DFT results

CF2 adsorbed on Si(100)-(2×1), with one OH and one H on each dimer, and every OH on the same side of the row, coverage 0.85 per nm², intact by rev-vdW-DF2//r2SCAN+rVV10 (remark: not checked against measurements; at best metastable, as a reacted form is lower in r2SCAN+rVV10) → adsorption energy (negative if bound) -0.41 eV
AlF3 on Ru(0001) by rev-vdW-DF2 (remark: this method missed its lab check) → adsorption energy (negative if bound) -1.55 eV, formation energy (against Al(s), HF(g) and H2(g)) -5.27 eV
Mo2N(001) slab (β phase, Mo/N termination) with CH3C(CH2)NH2 adsorbed by rev-vdW-DF2 (remark: this method missed its lab check) → adsorption energy (negative if bound) -2.21 eV, formation energy (against CH4(g), NH3(g) and H2(g)) 1.03 eV
(CH3)3CNH2 on Mo(110) by r2SCAN+rVV10//rev-vdW-DF2 (remark: the same calculation in rev-vdW-DF2 missed its lab check) → adsorption energy (negative if bound) -1.49 eV, formation energy (against CH4(g), NH3(g) and H2(g)) 1.44 eV
HfCp2Me2 adsorbed on hydroxylated monoclinic HfO2(-111), with 2.3 terminal OH and 2.3 bridging OH per nm², molecularly adsorbed at 0.76 per nm² by ωB97M-V//r2SCAN+rVV10 (remark: not checked against measurements) → adsorption energy (negative if bound) -1.30 eV
AlCl3 adsorbed on fluorinated hexagonal La2O3(0001), with 15.0 F per nm², molecularly adsorbed at 0.83 per nm² by RPBE-D3//r2SCAN+rVV10 (remark: not checked against measurements; one of several forms of this termination; counts from the monomer, though the vapour can be largely dimers; the surface is metastable, as it has a lower form; a bond of the surface opens) → adsorption energy (negative if bound) -1.87 eV
NiCp2 adsorbed on bare NiSi(010), in the setting Pnma, whose b is the shortest axis, molecularly adsorbed at 0.89 per nm² by r2SCAN+rVV10 (remark: not checked against measurements; partly dissociated, with a bond stretched by over 18%; the thin slab distorts; the surface is metastable, as it has a lower form) → adsorption energy (negative if bound) -2.11 eV
CH3CN adsorbed on Co/Si-terminated CoSi(100) by rev-vdW-DF2 (remark: this method missed its lab check) → adsorption energy (negative if bound) -1.31 eV, formation energy (against CH4(g), NH3(g) and H2(g)) 2.09 eV
SiMe3(OMe) adsorbed on amorphous SiO2 with 4.1 OH per nm², molecularly adsorbed at 0.69 per nm² by HSE06-D3//r2SCAN+rVV10 (remark: the same calculation in r2SCAN+rVV10 missed its lab check; one small patch, and a learned potential made the glass; the surface is metastable, as it has a lower form) → adsorption energy (negative if bound) -1.13 eV
MoOCl4 on a suspended single layer of MoS2, molecularly adsorbed at 0.72 per nm² by r2SCAN+rVV10 (remark: not checked against measurements; the gap nearly closes, so it's sensitive to the cell and method) → adsorption energy (negative if bound) -0.54 eV
adsorbed CH3CCH on Si–Ti-terminated C54-TiSi2(131) (lattice constants ordered a < b < c) by rev-vdW-DF2 (remark: this method missed its lab check) → adsorption energy (negative if bound) -2.79 eV, formation energy (against CH4(g) and H2(g)) 2.05 eV
Me3SiNMe2/Co(0001) (clean surface), molecularly adsorbed at 1.19 per nm² by vdW-DF2 (remark: the same calculation in r2SCAN+rVV10 missed its lab check) → adsorption energy (negative if bound) -0.60 eV
SiO adsorbed on Mo/Si-terminated tetragonal MoSi2(110) by optB88-vdW//rev-vdW-DF2 (remark: the same calculation in rev-vdW-DF2 missed its lab check) → adsorption energy (negative if bound) -2.33 eV, formation energy (against H2O(g), SiH4(g) and H2(g)) -1.11 eV
NH3 on hydroxylated β-phase Ga2O3(010), 5.8 terminal and 5.8 bridging OH per nm², molecularly adsorbed at 0.73 per nm² by rev-vdW-DF2//r2SCAN+rVV10 (remark: not checked against measurements) → adsorption energy (negative if bound) -1.04 eV
NH3 adsorbed on fluorinated wurtzite ZnO(0001), with 5.6 bridging F per nm², molecularly adsorbed at 0.92 per nm² by ωB97M-V//r2SCAN+rVV10 (remark: not checked against measurements; the slab has an unscreened polarization field; a bond of the surface opens) → adsorption energy (negative if bound) -1.31 eV
isobutene adsorbed on hydroxylated α-Al2O3(0001), with 15.3 bridging OH per nm², molecularly adsorbed at 0.73 per nm² by r2SCAN+rVV10 (remark: not checked against measurements) → adsorption energy (negative if bound) -0.51 eV